DFT results

InGaZnO4 (R3m) with B on 11.1% of the In sites (1.4×10²¹ cm⁻³), crystal with Ga and Zn in separate layers, periodic array of neutral dopants, at the undoped r2SCAN lattice, site symmetry m, no spin-orbit coupling by LAK on r2SCAN geometries (remark: not checked against measurements) → calculated band gap of the undoped host 1.981 eV